Simulation summary

| Crystal | Space group | Case | Theory | Result |
|---|---|---|---|---|
| Y$_6$ZnTe$_3$S$_2$ | C2/m, #12 | - | DFT-LDA | average DOS within approximately ±0.4 eV of the Fermi level 0.450 states/eV per atom |
| Mg$_2$AgGaSe$_4$ | I$\bar{4}$2m, #121 | (1 0 0) slab, 6.0 Å thick | HSE06 hybrid DFT | valence band maximum below the vacuum level 6.37 eV |